Simulation summary

IrCo5Ni (I4mm), Au substituting for Ir, 1 in 5
functional: r2SCAN+rVV10
remark: doubtful: it includes the strain energy of another functional's geometry
substitution energy: 0.56 eV

Rh₃Ga(111) slab (Pm3̄m, cubic), 13.1 Å thick film
functional: DFT-PBEsol
density of states within about 0.2 eV of the Fermi level: 1.297 states/eV per atom

fluorite-type PtAl2 (Fm-3m), Cr substituting for Pt, 1 in 8
functional: LAK
remark: doubtful: it includes the strain energy of another functional's geometry
substitution energy: 4.38 eV

Ca₃Ag₂Ge₄ (C2/m, monoclinic), Sb_Ge (3-fold site), site fraction 1/12
functional: DFT-HSE06
substitution energy: -0.37 eV

HfWRuC (P6̄m2, hexagonal), V_W⁰, 32-atom supercell
functional: vdW-DF-C09
density of states within about 0.4 eV of the Fermi level: 0.591 states/eV per atom

La₂Ir₃AgGa₄ (P4̄m2, tetragonal), La_Ga⁰ (site 2 of 3), 30-atom supercell, referenced to the pure elements
functional: DFT-r2SCAN
defect formation energy: 0.73 eV

Fe₄GaGe₃ (R3, rhombohedral), V_Fe⁰ (next to 6 Fe, 2 Ga and 5 Ge), 32-atom supercell, referenced to the pure elements
functional: DFT-r2SCAN
remark: doubtful
defect formation energy: 0.47 eV

BaAg2SiS2Te2 (C2), (100) surface, 10.7 Å film
functional: DFT-PBEsol
electron affinity: 3.80 eV

ScCuSe2 (C2/m)
functional: DFT-HSE06
calculated smallest direct gap: 1.673 eV

SrCrF₄ (I4/mcm, tetragonal), Cl_F, site fraction 1/16
functional: DFT-PBEsol
net spin moment of the cell: 16 μB
largest spin moment on one atom: 3.180 μB

α-Ti(101̄1) slab (P6₃/mmc, hexagonal), 11.0 Å thick film
functional: DFT (LDA)
remark: doubtful: it includes the strain energy of another functional's geometry
surface energy: 2.16 J/m²
experiment: Ti (P63/mmc): mean surface energy = 1.7 J/m²

Sr₆Rh₂Ag(112̄0) slab (P3̄1m, trigonal), 11.0 Å thick film
functional: DFT-PBEsol
density of states within about 0.2 eV of the Fermi level: 0.746 states/eV per atom

HfTi₅In₆(001) slab (Immm, orthorhombic), 6.3 Å thick film
functional: DFT-PBEsol
work function: 4.14 eV

PtZn₇ (Fm3̄m, cubic), Zn_Pt⁰, in the zinc-rich limit, using a cell of 32 atoms
functional: MACE-MPA-0 (machine-learned potential)
defect formation energy: 0.02 eV

Ni₇GaAs₂(100) slab (I4/mmm, tetragonal), 5.4 Å thick film
functional: r2SCAN+rVV10
remark: doubtful: the cells may differ in a second way, such as a distortion that only some of them made, so their differences needn't come from the stated change
work function: 4.61 eV

PbGeN₆Br₂ (Pm, monoclinic)
functional: DFT (LDA)
remark: doubtful
hole mass (harmonic mean over directions): 2.005 m_e